a shorted capacitor of polar (Pca21) Hf0.5Zr0.5O2 (001) between Mo(110) electrodes, 8 cation planes thick, ordered alloy, bcc Mo strained to fit the film, single domain, polarization counted from cubic fluorite, with Ge in place of all the outermost cations at its top interface, polarized away from the top interface, planes counted from the interface that the polarization points away from by r²SCAN+rVV10 (remark: not checked against measurements; an interface reacted; the film became distorted at an interface) -> cation–anion polar displacement along the film normal in cation plane 2 0.16 Å, cation–anion polar displacement along the film normal in cation plane 3 0.21 Å, cation–anion polar displacement along the film normal in cation plane 4 0.23 Å, cation–anion polar displacement along the film normal in cation plane 5 0.23 Å, cation–anion polar displacement along the film normal in cation plane 6 0.23 Å, cation–anion polar displacement along the film normal in cation plane 7 0.22 Å
orthorhombic (Pca2_1) Hf0.5Zr0.5O2(001) ferroelectric capacitor with Ti-terminated TiN(111) electrodes at zero bias, 8 cation planes thick, ordered alloy, rock-salt TiN strained to fit the film, abrupt single-domain model, polarization counted from cubic fluorite, with Sc in place of all the outermost cations and 1/2 O removed for each outermost cation at its top interface, polarized away from the top interface, planes counted from the interface that the polarization points away from by r²SCAN+rVV10 (remark: not checked against measurements; the film became distorted at an interface) -> cation–anion polar displacement along the film normal in cation plane 2 0.27 Å, cation–anion polar displacement along the film normal in cation plane 3 0.21 Å, cation–anion polar displacement along the film normal in cation plane 4 0.21 Å, cation–anion polar displacement along the film normal in cation plane 5 0.21 Å, cation–anion polar displacement along the film normal in cation plane 6 0.21 Å, cation–anion polar displacement along the film normal in cation plane 7 0.14 Å
orthorhombic (Pca2_1) Hf0.5Zr0.5O2(001) ferroelectric capacitor with O-terminated IrO2(100) electrodes at zero bias, 8 cation planes thick, ordered alloy, rutile IrO2 strained to fit the film, abrupt single-domain model, polarization counted from cubic fluorite, with 1 O removed for each outermost cation at its top interface, polarized toward the top interface, planes counted from the interface that the polarization points away from by r²SCAN+rVV10 (remark: not checked against measurements; some inner layers became tetragonal or distorted; an electrode reconstructed) -> cation–anion polar displacement along the film normal in cation plane 2 0.07 Å, cation–anion polar displacement along the film normal in cation plane 3 0.15 Å, cation–anion polar displacement along the film normal in cation plane 4 0.16 Å, cation–anion polar displacement along the film normal in cation plane 5 0.16 Å, cation–anion polar displacement along the film normal in cation plane 6 0.16 Å, cation–anion polar displacement along the film normal in cation plane 7 0.14 Å
a shorted capacitor of polar (Pca21) Hf0.5Zr0.5O2 (001) between O-ended RuO2(100) electrodes, 6 cation planes thick, ordered alloy, rutile RuO2 strained to fit the film, abrupt single-domain model, polarization counted from cubic fluorite, polarity named as it started, planes counted from the interface that the polarization points away from by r²SCAN+rVV10 (remark: not checked against measurements; the film distorted out of its phase) -> cation–anion polar displacement along the film normal in cation plane 2 -0.03 Å, cation–anion polar displacement along the film normal in cation plane 3 0.13 Å, cation–anion polar displacement along the film normal in cation plane 4 0.02 Å, cation–anion polar displacement along the film normal in cation plane 5 0.12 Å